First-principles data

## monoclinic Bi4Sb2Se9 [#12]
r²SCAN+D3(BJ) results
volume: 28.9 Å^3/atom

## zircon gadolinium orthovanadate, H(O), 1 in every 24 substituted
DFT (r2SCAN) results
energy of substitution: 4.79 eV

## CaPd4P2 [P42/mnm], (001) surface, 7.4 Å film
DFT (r2SCAN) results
mean NN distance: 2.454 Å
slab thickness d between the centres of the outermost atoms: 5.725 Å
minimum nearest-neighbour distance: 2.349 Å

## Cd2Au2InSn [P-4m2]
MS-PBEl results
remark: doubtful
mixing energy relative to CdAuSn and CdAuIn in the F-43m structure: 2.516 meV/atom